Si vacancy decorated with 4 H atoms near the interface of Si₃N₄ on Si(001), 3.8 Å into the Si from interface 1 / HISS (remark: one site in one model; the defect moves or rebonds away from this site; includes a wider rearrangement of the stack; not checked against measurements) / E_bind (positive = bound) referenced to 4 H atoms in vacuum, EF = EC of Si: 11.80 eV
aqueous cleavage of the Ga-O bond of Ga(OH)2(H2O)-OZn(OH)(H2O)2 (a cluster model of an oxide of In, Ga, Zn or Sn, such as IGZO or ITO) by H2O2 (keeping its O-O bond), 3 further explicit waters, etchant at 1 mol/L, a path on which the metal first binds the new group / r²SCAN-D4/SMD//B3LYP-D4 (remark: this method missed its lab check; the metal has fewer neighbors than in many solids, so may react far more easily than its film; the metal may hold too few waters; ωB97M-V's barriers on metals are below measured ones; forms with a further bridge, which can be much lower, were left out) / activation free energy at 25 °C (largest rise from the reactants or any earlier minimum): 36.7 kJ mol⁻¹ / common logarithm of the transition-state theory (TST) rate per bond per second in 1 molar etchant at 25 °C: 6.4
zinc-blende InP, As_In center, charge +1, spin 1/2, about Td symmetry, nucleus: In with 4 P at 2.55 to 2.56 Å, 6.47 Å from the atom with the most spin, mean of 12 alike / PBEsol on HSE06 geometries / integrated spin magnetization in the atom's Voronoi volume: 0.000 electrons
alpha-Al₂O₃, Feᵢ center, net spin 2 μB at charge +2 and 3 μB at charge +1, in a metastable form at charge +2 / DD-r²SCAN (remark: a lower electronic state was found; such barriers missed their lab check, and real ones can be far lower) / electron capture barrier Eb (classical, CCD, initial charge state q = +2): 2.00 eV / Marcus electron-capture barrier, q = +2: 2.07 eV / Marcus-theory energy barrier to hole capture, initial charge +1: 2.22 eV
α-cristobalite SiO2(101) with 4.9 single silanols per nm², etch step (*CH2)2(*O)SiF + HF(g) + NH3(g) → (*CH2)(*O)SiF2 + *CH3 + NH3(g) (HF breaking the Si-C back bond, with NH3 as the proton's relay; CH2 in place of two of the site's O neighbours), 1.63 nm² cell / HSE06-D3(BJ)//r²SCAN+rVV10 (remark: not checked against measurements) / reaction energy ΔE = E(separated products) − E(separated reactants): -0.84 eV / E(adsorbed products) − E(separated reactants): -1.03 eV / ΔE_des of the gaseous product: 0.19 eV
H_fcc/Ru(0001) at θ_H = 1, C atom (in a molecule with no bond to the surface; bonded to 3 C and Ru; one of 2 alike) of intact adsorbed Ru(EtCp)2, coverage 0.99 per nm² / PBEsol ΔSCF on r²SCAN+rVV10 geometries (remark: its lab check passed, but had no case like this; the hole is probably overscreened in this small cell) / C 1s binding energy (referenced to the Fermi level, calibrated to one measured line): 284.39 eV
InGaZnO₄ (amorphous, low density, 5.24 g/cm³), O atom (of those within 4 Å) whose 1s level changes most at an O vacancy (charge 0) / r²SCAN with half a core hole (remark: such values missed their lab check; a learned potential made the glass; some sites aren't minima in HSE06; some sites include a lasting rearrangement of the glass) / shift in the O K-edge onset energy relative to the same atom in the defect-free structure, highest value among 33 sites: 0.65 eV / 1σ spread in the O K-edge onset shift across 33 sites: 0.36 eV / O K-edge onset shift relative to the same atom without the defect, averaged over the 4 sites bonded to 1 Ga and 2 Zn: -0.24 eV / O K-edge onset shift relative to the same atom without the defect, averaged over the 3 sites bonded to 1 Ga and 3 Zn: -0.42 eV / O K-edge onset shift relative to the same atom without the defect, averaged over the 5 sites bonded to 1 In and 2 Ga: -0.32 eV / per-atom defect-induced shift of the O K-edge onset, averaged over the 8 O sites coordinated by 1 In, 1 Ga and 1 Zn: -0.32 eV
amorphous oxide with a metal composition of In:Ga:Zn = 1:3:6, O atom (bonded to 1 In, 1 Ga and 1 Zn; 3.18 Å from the defect) at an O vacancy holding one H (charge -1; as H on metal; the missing O was bonded to 1 Ga and 3 Zn; nearest metals Zn at 1.5 Å, Ga at 1.7 Å, Zn at 2.0 Å, Zn at 2.3 Å and Ga at 3.4 Å) / HSE06 on r²SCAN geometries (remark: such values missed their lab check; a learned potential made the glass; metals trap two of the electrons, and in HSE06 such forms are almost never as stable as charge +1) / ¹⁷O NMR quadrupolar coupling parameter C_Q: 5.74 MHz
O_i point defect near the interface of a-HfO₂ on a-SiO₂, 4.0 Å into the amorphous SiO2 from interface 1, bonded to 2 O at charge +2, bonded to 3 Hf at charge -2 / HSE06 hybrid DFT (remark: one site in one model; its depth differs with its charge) / net magnetic moment (spin only) in charge state +1: 1 Bohr magnetons / nearest-neighbor distance of the O atom, to O, charge state +1: 1.325 angstrom / IAO atomic charge of O for the defect in charge state +1: -0.07 e / maximum Hirshfeld spin moment on a single atom (O), charge state +1: 0.76 Bohr magnetons
hydroxylated monoclinic ZrO2(001), with 7.5 bridging OH per nm², surface Zr atom (bonded to 6 O, and to N of the adsorbate; 1.0 Å below the adsorbate-free surface's top heavy atom) beside the adsorbed product of the step O-H* + O-Hf(NEtMe)3* → (O)2Hf(NEtMe)2* + HNEtMe (earlier: Hf(NEtMe)4 binds at O-H and loses NEtMe as HNEtMe), coverage 0.93 per nm² / r²SCAN+rVV10 (remark: the product may have lower forms) / minimum Zr–O bond length: 2.00 angstrom / largest bonded Zr–O distance: 2.38 angstrom / surface–adsorbate Zr–N bond length: 2.43 angstrom
initially bare monoclinic HfO2(-111), then modified (O replaced by S: 6.9 per nm²), recoil ejection of Hf from the surface, kick along the outward normal to the Hf atom, which has 5 Hf-S bonds to the surface and lies 1.21 Å below the highest atom, 1.31 nm² cell at 0 K, one trajectory after a recoil of 16.09 eV, the departing fragment being the kicked atoms with any ligands that hung on them, less any that have broken away / r²SCAN molecular dynamics / peak retarding force on the leaving fragment: 7.03 eV/Å / Δz of the departing fragment at the maximum restoring force: 4.09 angstrom
SiH(NMe2)3 adsorbed on GaN(0001), with NH2 on three in four of the top Ga atoms and NH3 on the rest, coverage 0.95 per nm², intact / r²SCAN+rVV10 (remark: the slab has an unscreened polarization field) / adsorbate net charge from Bader analysis: 0.01 e / vacuum level shift upon adsorption: -0.37 eV
(111) face of silicon in which each topmost atom carries one OH, surface O atom (bonded to H and Si, and to Mo of the adsorbate; 0.1 Å below the adsorbate-free surface's top heavy atom; one of 2 alike) beside reacted MoO2Cl2 (split into Cl2MoO (on O) and O (on Si)), coverage 0.87 per nm² / PBEsol ΔSCF on r²SCAN+rVV10 geometries (remark: its lab check passed, but had no case like this; an idealized termination; other products may be lower) / O 1s binding energy (referenced to the vacuum level of the adsorbate-free surface, calibrated to one measured line): 536.83 eV
anatase TiO₂ (I41/amd) doped with Cl on 0.781% of the O sites (4.6×10²⁰ cm⁻³), periodic array of neutral dopants, at the undoped r2SCAN lattice, site symmetry m / r2SCAN meta-GGA (remark: not checked against measurements; another form is close in energy, and other methods may prefer it) / (c − c₀)/c₀ expected on cell optimisation: -0.114 % / basal-plane strain upon cell relaxation: 0.259 % / fractional lattice constant change divided by dopant number density: 2.95 Å3 / computed Eg(strained) − Eg(unstrained) for the dopant-induced lattice strain alone: -0.020 eV
monoclinic (P21/c) Hf0.25Zr0.75O2 with Mg on 3.12% of the cation sites and compensating vacancies on 1.56% of the O sites, stress-free, one quasi-random Zr24Hf7MgO63 cell / HSE06 hybrid DFT (remark: not checked against measurements) / tr(ε∞)/3: 4.39
hexagonal La₂O₃, N_O-Si_La, charge +1, spin 1/2, on the O site with 6 La at a mean 2.73 Å, about Cs symmetry, nucleus: O with 1 Si at 1.65 Å and 3 La at 2.67 to 2.82 Å, 3.15 Å from the atom with the most spin, mean of 2 alike / PBEsol on HSE06 geometries (remark: this charge is never the stable one) / ¹⁷O Fermi contact term: -4.07 MHz / anisotropic part b of the ¹⁷O hyperfine interaction (A∥ = a_iso + 2b): -3.26 MHz / electric quadrupole interaction constant eQV_zz/h of O-17: -2.80 MHz / integrated spin magnetization in the atom's Voronoi volume: 0.022 electrons